Calculated properties

1. CH₂NH₂(ads) → CHNH₂(ads) + H(ads) on Al-terminated Ni₂Al₃(101̄1): harmonic transition-state theory on rev-vdW-DF2 (remark: this method missed its lab check on barriers) log10 of the forward rate coefficient in s⁻¹ at 200 °C -1.6, log10 of the forward rate coefficient in s⁻¹ at 300 °C 1.1, log10 of the forward rate coefficient in s⁻¹ at 400 °C 3.1, lg(k_rev/s⁻¹) at 300 °C, site-normalised, unit coverages 3.4
2. the reaction SiH2I2* → SiH2I* + I* on Co/Si-terminated CoSi(100) precovered with 1.3 iPr-amd per nm², 1.56 nm² cell, iPr-amd: N,N'-diisopropylacetamidinate: harmonic transition-state theory on r2SCAN+rVV10//rev-vdW-DF2 (remark: the same calculation in rev-vdW-DF2 missed its lab check on clean surfaces' barriers; the slab's lower magnetic state isn't used) log10 of the forward rate coefficient in s⁻¹ at 200 °C 5.3, log10 of the forward rate coefficient in s⁻¹ at 300 °C 6.7, log10 of the forward rate coefficient in s⁻¹ at 400 °C 7.6, lg(k_rev/s⁻¹) at 300 °C, site-normalised, unit coverages -3.8, decadic logarithm of the reactive sticking coefficient at 300 °C in the absence of blocking by the layer 0.0
3. RuOF₄* → RuF₄* + O* on Ru(0001) precovered with 5.9 CH₃/nm², 1.02 nm² of surface per periodic cell: harmonic transition-state theory on optB88-vdW//rev-vdW-DF2 (remark: the same calculation in rev-vdW-DF2 missed its lab check on clean surfaces' barriers; may be too fast, as any rise to the separated fragments isn't counted) log10 of the forward rate coefficient in s⁻¹ at 200 °C 11.2, log10 of the forward rate coefficient in s⁻¹ at 300 °C 11.5, log10 of the forward rate coefficient in s⁻¹ at 400 °C 11.7
4. the reaction CH2CHCH* → C2H2* + CH2* on Al-terminated NiAl(100): harmonic transition-state theory on RPBE//rev-vdW-DF2 log10 of the forward rate coefficient in s⁻¹ at 200 °C 0.7, log10 of the forward rate coefficient in s⁻¹ at 300 °C 2.9, log10 of the forward rate coefficient in s⁻¹ at 400 °C 4.5, lg(k_rev/s⁻¹) at 300 °C, site-normalised, unit coverages -1.6
5. cleavage of one Al–N(CH₃)₂ bond in adsorbed Al(N(CH₃)₂)3 to give Al(N(CH₃)₂)2* + N(CH₃)₂* on the Al-terminated RuAl(100) slab precovered by 16.1 O atoms per nm², 1.61 nm² of surface per periodic cell: harmonic transition-state theory on rev-vdW-DF2 (remark: this method missed its lab check on clean surfaces' barriers; the surface itself rearranges; the layer rearranges into a lower form than its reference; counts from the reactant's rearranged layer; the top may be too high, as its layer is in a higher form than the reactant's; may include a further rebuilding of the surface; only an estimate, as no saddle converged; may be too fast, as any rise to the separated fragments isn't counted) log10 of the forward rate coefficient in s⁻¹ at 200 °C -3.8, log10 of the forward rate coefficient in s⁻¹ at 300 °C -0.7, log10 of the forward rate coefficient in s⁻¹ at 400 °C 1.4
6. CoH(PF₃)₄* dissociation to Co(PF₃)₄* + H* on the (111) face of Si-terminated CoSi₂ carrying 4.0 CH₃ per nm², 1.49 nm² of surface per periodic cell: harmonic transition-state theory on optB88-vdW//rev-vdW-DF2 (remark: the same calculation in rev-vdW-DF2 missed its lab check on clean surfaces' barriers; the saddle has no imaginary mode on a rigid slab; may be too fast, as any rise to the separated fragments isn't counted) log10 of the forward rate coefficient in s⁻¹ at 200 °C 10.1, log10 of the forward rate coefficient in s⁻¹ at 300 °C 10.5, log10 of the forward rate coefficient in s⁻¹ at 400 °C 10.8, decadic logarithm of the reactive sticking coefficient at 300 °C in the absence of blocking by the layer -0.4
7. dissociation of adsorbed Cu(CH₃CH(CH₂)CH₃) into adsorbed Cu and adsorbed CH₃CH(CH₂)CH₃ on the Al/Cu-terminated (001) surface of η2-CuAl, indexed with b < c < a: harmonic transition-state theory on r2SCAN+rVV10//rev-vdW-DF2 (remark: the same calculation in rev-vdW-DF2 missed its lab check on barriers) log10 of the forward rate coefficient in s⁻¹ at 200 °C 3.2, log10 of the forward rate coefficient in s⁻¹ at 300 °C 4.8, log10 of the forward rate coefficient in s⁻¹ at 400 °C 5.9, lg(k_rev/s⁻¹) at 300 °C, site-normalised, unit coverages 7.3
8. reaction Ir(cod)(Cp)* → Ir(cyclo[CCH2CH2CHCHCH2CH2CH])(Cp)* + H* on Ir(211) precovered with 7.7 CO per nm², 1.82 nm² cell, cod: 1,5-cyclooctadiene: harmonic transition-state theory on RPBE//rev-vdW-DF2 (remark: may be too fast, as any rise to the separated fragments isn't counted; the reactant is unbound in this method, so this means little) log10 of the forward rate coefficient in s⁻¹ at 200 °C -1.6, log10 of the forward rate coefficient in s⁻¹ at 300 °C 0.9, log10 of the forward rate coefficient in s⁻¹ at 400 °C 2.7